Formula & System & Theory & Remark & Result \\
\hline
clean Si(111) 2×2 surface with Si adatoms & reaction SnH4(g) → SnH3* + H* (dissociative adsorption; SnH3 goes to the Si adatom and H to the Si rest atom) at an adatom and the nearest rest atom (bare Si and bare Si), slab model with a 1.54 nm² lateral cell & r²SCAN+rVV10 & this method missed its lab check on barriers; a barrierless path may exist; a lower path may exist & activation barrier (from the adsorbed state) 0.11 eV; transition-state energy (relative to the separated reactants) -0.17 eV; overall barrier (largest rise from any state to a later one) 0.11 eV \\
clean (110) surface of tungsten & reaction SiMe2(nOct)(NMe2) → C12H28NSi* + H* (by C-H scission; SiMe2(nOct)(NMe2) = (dimethylamino)dimethyl(octyl)silane), 1.48 nm² of surface per supercell & RPBE//r²SCAN+rVV10 & r2SCAN+rVV10 missed its lab check on barriers; crowded by its periodic images & activation barrier (from the adsorbed state) 0.53 eV; transition-state energy (relative to the separated reactants) 1.47 eV \\
Si0.5Ge0.5(100)-(2×1), with one H on each dimer atom & reaction Si-H* + MoO2Cl2 → Si-MoO2Cl* + HCl (ligand exchange on a hydrogen-ended surface), 1.22 nm² cell & r²SCAN+rVV10 & not checked against measurements; one random arrangement of the alloy & activation barrier (from the adsorbed state) 1.28 eV; transition-state energy (relative to the separated reactants) 0.82 eV; reverse barrier (from the adsorbed products) 0.52 eV; overall barrier (largest rise from any state to a later one, desorption included) 1.28 eV \\
β-phase Si$_{3}$N$_{4}$ (0001) facet with areal densities [Cl] = 6.0 nm⁻² and [NH] = 6.0 nm⁻² & reaction Cl* + SiMe3(NMe2) → NMe2* + SiMe3Cl (SiMe3(NMe2) = (dimethylamino)trimethylsilane), 1.50 nm² of surface per supercell & optB88-vdW//r²SCAN+rVV10 & r2SCAN+rVV10 missed its lab check on barriers; the saddle covers only part of the step & activation barrier (from the adsorbed state) 3.54 eV; transition-state energy (relative to the separated reactants) 2.97 eV \\
clean Ge(001)-2×1 & reaction C2H4(g) → C2H4* (addition to dangling bonds; one C atom bonds to each site) at neighbouring atoms of two dimers in one row (bare Ge and bare Ge), 2.56 nm² cell & RPBE//r²SCAN+rVV10 & r2SCAN+rVV10 missed its lab check on barriers & activation barrier (from the adsorbed state) 0.26 eV; transition-state energy (relative to the separated reactants) 0.20 eV; reverse barrier 0.58 eV \\
silanol-terminated alpha-quartz SiO$_{2}$ (0001) surface, 9.7 OH nm⁻², all geminal & etch step (*O)2SiF2 + HF(g) + HF(g) → (*O)SiF3 + *OH + HF(g) (HF breaking the Si-O back bond, with a second HF as the proton's relay), periodic surface cell, 1.44 nm² in area & ωB97M-V//r²SCAN+rVV10 & r2SCAN+rVV10 missed its lab check on barriers; a higher saddle may lie on the way; the saddle covers only a later part of the step & activation barrier (from the adsorbed state) 1.36 eV; transition-state energy (relative to the separated reactants) 0.33 eV \\
clean (10$\bar{1}$0)-oriented slab of wurtzite ZnO & etch step *OH + *OH → *O + H2O(g) (H2O forming from OH and a neighbouring OH; once the site has reacted with 2 HCl), periodic surface cell, 1.34 nm² in area & HSE06-D3(BJ)//r²SCAN+rVV10 & not checked against measurements; the initial surface may have a lower form & activation barrier 1.99 eV; reverse barrier (from the adsorbed products) 0.99 eV \\
(110) surface of molybdenum carrying 0.9 Br per nm² on the terrace & etch step *Mo + *Br → MoBr(g) (the Mo is an adatom, and takes Br from the terrace), periodic surface cell, 1.12 nm² in area & rev-vdW-DF2//r²SCAN+rVV10 & not checked against measurements; a higher saddle may lie on the way; a lower path may exist & activation barrier 0.49 eV; reverse barrier (from the adsorbed products) 0.04 eV \\
native copper oxide modeled as Cu$_{2}$O(100) with 5.6 bridging OH nm⁻² & reaction MoOCl4 → MoOCl3* + Cl*, 1.43 nm² of surface per supercell & HSE06-D3(BJ)//r²SCAN+rVV10 & r2SCAN+rVV10 missed its lab check on barriers; a spin crossing wasn't calculated; an electron probably moves on adsorption; its electronic state is in doubt & activation barrier (from the adsorbed state) 0.62 eV \\
aminated m-HfO$_{2}$(001) (3.8 μ-NH$_{2}$ and 3.8 μ-OH per nm²) & reaction BuSH → SBu* + H* (by S-H scission; BuSH = butanethiol), 1.06 nm² of surface per supercell & r²SCAN+rVV10 & this method missed its lab check on barriers; the slab has a lower form & activation barrier (from the adsorbed state) 0.26 eV; transition-state energy (relative to the separated reactants) -0.60 eV \\
clean Si(001)-2×1, with one C atom in the nearest like top site that isn't bonded to the site & reaction SiH3CH3(g) → SiH2CH3* + H* (dissociative adsorption) at the two atoms of one dimer (bare Si and bare Si), 2.36 nm² cell & r²SCAN+rVV10 & this method missed its lab check on barriers & activation barrier (from the adsorbed state) 0.23 eV; transition-state energy (relative to the separated reactants) -0.34 eV; reverse barrier 2.02 eV \\
amorphous Al$_{2}$O$_{3}$ film surface with an areal OH density of 7.2/nm² & reaction C3H9Si* + H2 → C3H10Si + H* at a full inhibitor layer of (dimethylamino)trimethylsilane (bound by SiMe3(NMe2) + H* → SiC3H9* + C2H7N; 2.7 per nm²), 1.11 nm² of surface per supercell & ωB97M-V//r²SCAN+rVV10 & r2SCAN+rVV10 missed its lab check on layers' densities and losses; one patch of a glass that a learned potential made; the slab has a lower form & activation barrier (from the adsorbed state) 2.43 eV; transition-state energy (relative to the separated reactants) 2.31 eV; reaction energy (from the separated reactants to the adsorbed products) 1.07 eV; reaction energy (from the separated reactants to the separated products) 1.66 eV; reaction energy (from the separated reactants to the separated products, with the surface annealed) 1.51 eV; desorption energy of the gaseous product 0.60 eV \\
hydrogen-terminated GaN(0001) surface & reaction In(CH3)3(g) + H* → In(CH3)2* + CH4(g) (exchange with a surface group; the molecule's C atom bonds to the surface group's H atom, and the rest of the molecule stays on the surface) at a surface Ga atom, θ_H = 0.75 ML, cell area 1.05 nm² & r²SCAN+rVV10 & not checked against measurements; other bonds change too & activation barrier (from the start of the path) 2.51 eV; transition-state energy (relative to the separated reactants) 0.69 eV \\
clean (0001) surface of ruthenium & reaction [C6H6N]* + Ru(cymene)(chd) → [C6H6N]Ru(cymene)* + chd (Ru(cymene)(chd) = (1,3-cyclohexadiene)(p-cymene)ruthenium) at a full inhibitor layer of aniline (bound by aniline → C6H6N* + ½ H2; 1.9 per nm²), less one molecule per cell,, 1.57 nm² of surface per supercell & r²SCAN+rVV10 & not checked against measurements; crowded by its periodic images; from a constrained structure, not a true saddle & activation barrier (from the adsorbed state) 1.95 eV \\
amorphous TiO$_{2}$ film surface with an areal OH density of 4.1/nm² & reaction O-H* + MoO2Br2 → O-MoOBr2(OH)*, 1.46 nm² of surface per supercell & ωB97M-V//r²SCAN+rVV10 & r2SCAN+rVV10 missed its lab check on barriers; a higher saddle may lie on the way; an unconfirmed saddle; one patch of a glass that a learned potential made & activation barrier (from the adsorbed state) 1.15 eV; transition-state energy (relative to the separated reactants) -0.23 eV \\
clean (100)-oriented TiN surface & reaction Ru(EtCp)2 → C14H17Ru* + H* (by C-H scission, on the surface's metal atoms; Ru(EtCp)2 = bis(ethylcyclopentadienyl)ruthenium) at a full inhibitor layer of butanethiol (bound by BuSH → C4H9S* + ½ H2; 5.6 per nm²), 1.78 nm² of surface per supercell & optB88-vdW//r²SCAN+rVV10 & not checked against measurements; from a constrained structure, not a true saddle; its electronic state is in doubt; the inhibitors move aside, over an unknown barrier; the reference layer relaxed to a lower form & activation barrier (from the adsorbed state) 4.19 eV \\